First-principles data

monoclinic hafnium oxide (space group P21/c), (Y_Hf + Sn_Hf) complex, charge 0, spin 1/2, about C1 symmetry, nucleus: Hf with 7 O at 2.00 to 2.32 Å, 2.16 Å from the atom with the most spin by PBEsol on HSE06 geometries -> local spin population from Voronoi analysis -0.010 electrons
4H-silicon carbide, point defect Be_Si, 4H polytype, charge 0, spin 1, on the hexagonal site of Si, about Cs symmetry, nucleus: Si with 4 C at 1.87 to 1.90 Å, 1.87 Å from the atom with the most spin, mean of 2 alike, the higher in isotropic coupling's size of 2 such by DD-PBE0 on HSE06 geometries -> local spin population from Voronoi analysis 0.008 electrons